Calculated properties

Task: estimate the PET-OMat-S (machine-learned potential) result for a neutral Te-on-Se antisite (3-fold site) in Ge8SSe2Te5 (Pm) (32-atom cell, from the pure elements).
Answer: E_f 0.25 eV

Task: estimate the GGA-PBEsol result for a V2Ru3Ge2(11-20) slab (R3m, #160) (4.1 Å slab).
Answer: electronic density of states near the Fermi level (within about 0.2 eV) 0.895 states/eV per atom

Task: estimate the LDA result for an anticotunnite Mg2Si(010) slab (8.3 Å slab).
Answer: electronic density of states near the Fermi level (within about 0.2 eV) 0.109 states/eV per atom

Task: estimate the GGA-PBEsol result for a neutral missing copper atom (V_Cu) in KCuH2 (I-42d, #122) (32-atom supercell).
Answer: theoretical widest band gap in the vicinity of the Fermi level 2.203 eV and theoretical energy of the lowest unoccupied state relative to the highest occupied state 0.000 eV

Task: estimate the r²SCAN+D3(BJ) result for a vanadium atom occupying a molybdenum lattice site in Nb2Mo2O11 (R-3m, #166) (1 out of 4).
Answer: substitutional energy 1.17 eV

Task: estimate the r²SCAN result for the (100) surface of BaCoNiP2 (I-4m2) (5.7 Å film).
Answer: vacuum work function 3.60 eV

Task: estimate the PBEsol+U+D3(BJ)-ATM result for neutral hydrogen in an interstitial position (H_i) in BaUSi2O8 (Cmcm, #63) (24-atom supercell).
Answer: net spin magnetisation per cell 1 Bohr magnetons

Task: estimate the r²SCAN result for a gold atom occupying a magnesium lattice site (Au_Mg) in MgV2O4 (I41/amd, #141) (1 out of 4) (remark: not the ground state).
Answer: electronic density of states near the Fermi level (within about 0.4 eV) 0.449 states/eV per atom, electron spin polarization in an energy window around E_F 99.94 %, net spin magnetisation per cell 15 Bohr magnetons and maximum local spin moment 1.599 Bohr magnetons